| Formula | Space group | System | Method | Remark | Result |
|---|---|---|---|---|---|
| Au₂CdGeSe₂Te₂ | Fmm2, no. 42 | - | DFT-LDA | - | DOS within ~0.2 eV of EF 0.138 states/eV per atom |
| Zr2VB4 | Immm | +2.4% biaxial strain in the (001) plane, other dimensions held | r²SCAN | - | frequency of the lowest Γ-point optical mode (negative values denote imaginary frequencies) 168.0 cm-1 |
| ZrTiCu | P4/mmm, no. 123 | - | HSE | without LO-TO splitting | highest-frequency Γ mode without LO–TO splitting 271 cm-1 |
| ZnHgSe2 | P3m1 | - | Stillinger-Weber (force field) | - | frequency of the lowest Γ-point optical mode (negative values denote imaginary frequencies) 34.90 cm-1 |